DFT results

Crystal, Symmetry, System, Functional, Remark, Result, measured
GaN₂Ti₃, "P6₃/mmc, #194", "neutral vacancy on the N sublattice (V(N)), N-rich conditions", r²SCAN, -, defect formation enthalpy ΔHf 3.7 eV, -
BNaPt₃, "P6/mmm, #191", -, PBEsol, -, modulus of elasticity in shear 41 GPa; Young's modulus E 114 GPa, -
Sc3TiNi4, P4/mmm, "(110) surface, no spin", r²SCAN, -, workfunction 3.6 eV, -
S₄SiZn₂(001) surface, "I4̄, #82", -, r²SCAN+rVV10, may be polar, specific surface energy 1.4 J m-2, -
Ba₂Ir₃O₈(100) surface, "C2/m, #12", -, r²SCAN+rVV10, -, specific surface energy 0.8 J m-2, -
thallium tungstate (Tl₂WO₄), "C2, #5", -, HSE06, -, calculated Eg 4.3 eV, -
tetrataenite (FeNi), -, neutral vacancy on the Ni sublattice (V(Ni)), r²SCAN, -, change in net spin moment caused by a single vacancy -0.10 μB, -
Mg3Nb2O8, R-3m, -, r²SCAN, -, crystallographic density Dx 4.13 g/cm3; decomposition energy ΔEd (compound minus competing phases) 79 meV per atom; cohesive energy (E_coh) 6.05 eV atom⁻¹, -
ilmenite-type ZnTiO3, R-3, -, "G0W0 from r²SCAN, before the exciton", -, one-shot GW bandgap before subtracting the exciton binding energy 5.06 eV, -
InSe₃Y, "R3m, #160", -, r²SCAN+D4, -, area-normalized exfoliation energy 20.8 meV/Å^2; exfoliation energy per unit area without the van der Waals term 11.16 meV/Å^2, -
B₅CLa, "P4mm, #99", -, r²SCAN, -, heat of formation -0.4 eV atom⁻¹, -
Mn2Pd3Sn, C2/m, (102) surface, r²SCAN, -, specific surface energy 1.3 J m-2, -
spinel ZnGa2O4, Fd-3m, neutral Zn vacancy, r²SCAN with the RPA's correction, -, V_Zn formation energy (RPA-corrected) 7.96 eV, -
BeFO₄PRa, "Cc, #9", -, r²SCAN+rVV10, -, volume 13 A^3/atom, -
Hg₄SSeTe₂, "I4̄2m, #121", -, r²SCANh, -, magnetic moment 0.0 μB per atom, -
ZnSO4, Pnma, -, r²SCAN, -, crystallographic density Dx 3.91 g/cm3; decomposition energy ΔEd (compound minus competing phases) -50 meV per atom; cohesive energy (E_coh) 4.20 eV atom⁻¹, "density 3.8 g/cm³ (orthorhombic, 298 K), cohesive energy 2389 kJ/mol (atomisation enthalpy at 298 K)"